{"compound": "lithium oxide (Li2O)", "space_group": "Fm-3m", "system": "+6.75% [001]/[110] shear strain", "method": "DFT-r2SCAN", "average nearest-neighbor distance ⟨dNN⟩ [angstrom]": 1.923, "shortest O–X distance (X in the first shell) [angstrom]": 1.923, "maximum distance from O to its first-shell neighbors [angstrom]": 2.043}
{"compound": "Sc4Pd3PtBi4", "space_group": "P-43m", "system": "on the lattice of Gd4Pd3PtBi4", "method": "DFT-PBEsol", "average nearest-neighbor distance ⟨dNN⟩ [angstrom]": 2.858, "average Sc-site bond length (4 nearest neighbors) [angstrom]": 2.889}
{"compound": "K2VBr3F", "space_group": "Immm", "system": "same cell size and shape as K2VCl3F", "method": "DFT-HSE06", "average nearest-neighbor distance ⟨dNN⟩ [angstrom]": 2.583, "mean distance between the Br site and its first-shell neighbors [angstrom]": 2.566}
{"compound": "copper manganese zirconium selenide (Cu2MnZrSe4)", "space_group": "Amm2", "system": "same cell size and shape as Cu2MnZrS4", "method": "DFT-PBEsol", "average nearest-neighbor distance ⟨dNN⟩ [angstrom]": 2.299, "average Se-site bond length (4 nearest neighbors) [angstrom]": 2.333}
{"compound": "Pb3Sn2Se4Te", "space_group": "R3m", "method": "DFT-r2SCAN", "remark": "doubtful: the cell's symmetry or starting geometry may have kept it from a lower structure", "average nearest-neighbor distance ⟨dNN⟩ [angstrom]": 3.022, "shortest Sn–X distance (X in the first shell) [angstrom]": 2.962, "maximum distance from Sn to its first-shell neighbors [angstrom]": 3.124}
{"compound": "intermetallic BaCdPt2Al", "space_group": "I-4m2", "system": "same cell size and shape as BaCdPt2In", "method": "DFT-r2SCAN", "average nearest-neighbor distance ⟨dNN⟩ [angstrom]": 2.873, "average Al-site bond length (8 nearest neighbors) [angstrom]": 2.945}
{"compound": "SiO2", "space_group": "C2", "system": "+1.5% [100] uniaxial strain, lateral dimensions fixed", "method": "DFT-r2SCAN", "average nearest-neighbor distance ⟨dNN⟩ [angstrom]": 1.615, "shortest O–X distance (X in the first shell) [angstrom]": 1.606, "maximum distance from O to its first-shell neighbors [angstrom]": 1.636}
{"compound": "intermetallic Pd3Hg", "space_group": "I4/mmm", "system": "same cell size and shape as Pd3In", "method": "DFT-r2SCAN", "average nearest-neighbor distance ⟨dNN⟩ [angstrom]": 2.791, "average Hg-site bond length (12 nearest neighbors) [angstrom]": 2.832}